Calculated properties

Mg₂ZnSi₃N₆ in Cm, monoclinic by PET-OMat-S+D3(BJ) (machine-learned potential) => V/N 10.7 A^3/atom
Sn in P6₃/mmc, hexagonal, (0001) slab, 3.8 Å film with H-terminated surfaces by PBE => CBM depth below vacuum 4.57 eV
TiFeB₂ in Pmn2₁, orthorhombic, (100) slab, slab thickness = 9.1 Å by AM05 (remark: not the ground state) => magnetization M 0.17 μ_B/atom
Al₃PAs₂ in Cc, monoclinic, (010) slab, slab thickness = 11.9 Å by PBEsol => mean distance to the closest neighbouring atom 2.384 Å, film thickness measured between the outermost atomic centers 10.41 Å, shortest interatomic distance 2.328 Å
AlIn₅P₂As₃Sb in Cm, monoclinic by PBEsol => V/N 27.2 A^3/atom
CdZnIn₄O₈ in F-43m, cubic, neutral O self-interstitial, 28-atom cell, chemical potentials of the pure elements by LDA (remark: doubtful: it includes the strain energy of another functional's geometry) => E_form 1.04 eV
SnPtS₂Se₂ in C2/m, monoclinic by r2SCAN+rVV10 => m_h* (harmonic average over directions) 0.368 m0
Zr₂Ag in I4/mmm, tetragonal by PBEsol => theoretical band gap 0.00 eV